Pd₃Cu₂Ag (space group P3̄m1, no. 164) by RPA@r²SCAN => ΔE_mix vs. Pm3̄m PdCu and Pm3̄m PdAg 21.91 meV atom⁻¹